First-principles data

Calculations on Tl2InWO3F3 (space group R3) with HSE yield a median optical excitation energy of 7.391 eV. With HSE06+BSE, we obtain for SrTe₃ (space group P4̄2₁m, no. 113) a median optical excitation energy of 3.212 eV. With mBJ, we obtain for MgGeP₂ (space group Fdd2, no. 43) a median optical excitation energy of 5.139 eV. With r²SCAN-L, we obtain for Sn₂TeSeO₁₀ (space group C2, no. 5) a median optical excitation energy of 8.172 eV.